First-principles data

Calculations on the first intermediate for cleavage by aqueous F⁻ of the Si–Ge bond joining SiF3 to Ge(SiH3)3 in a SiGe cluster model (3 further explicit waters, etchant at 1 mol/L, associative path; at this point: adduct) with ωB97M-V/SMD//B3LYP-D4 yield a Si–Ge(leaving group) Wiberg bond index of 0.85, a net atomic charge of the silicon centre from intrinsic atomic orbitals of 1.75 e and a q_IAO(leaving Ge) of -0.39 e. Calculations on the first transition state in the aqueous cleavage of the Si-Ge bond of SiH2(OH)-GeH3 (a cluster model of SiGe) by NH2O⁻ (3 further explicit waters, etchant at 1 mol/L, associative path; at this point: Si-O forms and H transfer) with ωB97M-V/SMD//B3LYP-D4 yield a Si–Ge(leaving group) Wiberg bond index of 0.94, a net atomic charge of the silicon centre from intrinsic atomic orbitals of 0.90 e, a q_IAO(leaving Ge) of 0.17 e and a Wiberg bond index of the forming Si–O bond of 0.15.